{"formula": "hydrogen-covered germanium (001) 2×1 surface", "case": "reaction GeCl2(g) + H* → GeHCl2* (insertion in a surface bond) at a surface Ge atom, lateral cell area of 2.56 nm²", "xc": "r2SCAN+rVV10", "length of the new Ge-Ge bond in the product [Å]": 2.42, "length of the new Ge-H bond in the product [Å]": 1.53}